First-principles data

Formula  Space group  Functional  ΔEf [eV atom⁻¹]
In2(BF4)F  Cm  r2SCAN+rVV10  -2.49
Ti₃TcRh₂  P4/mmm  DFT (r2SCAN)  -0.81
Sr3CaNi2W2O12  P1  r2SCAN+U  -2.62
Mo2NiB2  P4/mbm  DFT (r2SCAN)  -0.44
Nb₃AuN  Cmcm  DFT (r2SCAN)  -0.65
K2TaWO6  Fm-3m  r2SCAN+U  -2.61
Tl₄Sc₃US₈  R3̄m  DFT (r2SCAN)  -1.52
YIrAl₄  Pmma  DFT (r2SCAN)  -0.74
ScNbFe  Amm2  DFT (r2SCAN)  0.06
Sr₂CaRh₄As₃  P4̄m2  DFT (r2SCAN)  -0.82
K4YPu3O12  I4/mmm  DFT (r2SCAN)  -2.76
Na2Sr3PuO6  C2/m  DFT (r2SCAN)  -2.76